First-principles data

crystal	functional	remark	activation barrier from the adsorbed reactant [eV]	energy of the transition state relative to the gas-phase reactant [eV]
reaction Al(CH3CH(CH2)CH3)2(CH3)* → Al(CH3CH(CH2)CH3)(CH3)* + CH3CH(CH2)CH3* on Al-terminated γ-TiAl(110)	optB88-vdW//rev-vdW-DF2	the same calculation in rev-vdW-DF2 missed its lab check	0.12	-1.11